Simulation summary

We ran DFT-LDA on the P_O defect (site 6 of 8) in silica [P1] (1 in every 16 substituted) and found that its net spin moment of the cell is 1 μB and its largest spin moment on one atom is 0.311 μB.

When a neutral Sr vacancy in Sr2HfTiO6 [I4/m] (40-atom cell) is calculated with HSEsol (remark: doubtful), the net spin moment of the cell is 2 μB.

We ran GGA-PBE on a neutral Cd vacancy in CdZn2Se3 [P3m1] (24-atom cell) (remark: doubtful: the moment doesn't fit the electron count, so bands are partly filled on this k-mesh) and found that its net spin moment of the cell is 0.778 μB and its largest spin moment on one atom is 0.073 μB.

When the P_S defect in ordered GaSe₀.₅S₀.₅ [P6̄m2] (1 in every 8 substituted) is calculated with DFT-LDA (remark: doubtful), the net spin moment of the cell is 0.204 μB and the largest spin moment on one atom is 0.018 μB.

When the neutral V_Zn defect in zinc silicate [I4̄2d] (28-atom host supercell) is calculated with PBE+D3(BJ), the net spin moment of the cell is 2 μB and the largest spin moment on one atom is 0.182 μB.

We ran PBEsol+D3(BJ) on the P_O defect (next to 3 Mg and 3 Zn) in ordered Mg₀.₆Zn₀.₄O [R3̄m] (1 in every 20 substituted) (remark: doubtful) and found that its net spin moment of the cell is 0.357 μB and its largest spin moment on one atom is 0.137 μB.

When the Zn_In defect in GaInO₃ [R32] (dopant: Zn, 25%) is calculated with BLYP, the net spin moment of the cell is 1 μB and the largest spin moment on one atom is 0.149 μB.

When the P_S defect (site 4 of 5) in 15R-zinc sulfide (1 in every 20 substituted) is calculated with GGA-PBE (remark: doubtful: the moment doesn't fit the electron count, so bands are partly filled on this k-mesh), the net spin moment of the cell is 0.556 μB and the largest spin moment on one atom is 0.129 μB.